Formula, Space group, Functional, Result
Li4NBr, R-3m, HSE06, lattice constant a 3.696 Å; lattice constant c 20.51 Å; density 2.498 g/cm³; mean distance to the nearest neighbour 2.098 Å
Ti4AuIn3, P4/mmm, PBEsol, bulk modulus 117 GPa